Simulation summary

Crystal & Symmetry & Functional & Lowest zone-centre optic mode frequency (negative when imaginary) [cm⁻¹] \\
\hline
TiNbGaAl & Pmmm & r2SCAN & 167.9 \\